Task: estimate the SevenNet-l3i5+D3(BJ) (machine-learned potential) result for orthorhombic ordered Ga₀.₂₅Al₀.₂₅In₀.₅P₀.₂₅As₀.₇₅ in Pmm2.
Answer: energy of mixing from GaAl3PAs3 and GaIn3PAs3 in the Pmm2 structure 4.307 meV/atom

Task: estimate the r²SCAN-L result for monoclinic ordered Ga₀.₂₅Al₀.₅In₀.₂₅P₀.₂₅As₀.₇₅ in Pm.
Answer: energy of mixing from GaAl3PAs3 and GaIn3PAs3 in the Pmm2 structure 6.691 meV/atom